{"compound": "UCo5Si3", "space_group": "No. 123", "method": "HSE06", "magnetization M [μ_B/atom]": 0.79}
{"compound": "H4CrO2Cl2", "space_group": "No. 12", "system": "120° spiral magnetic order", "method": "HSE06", "magnetization M [μ_B/atom]": 0.00}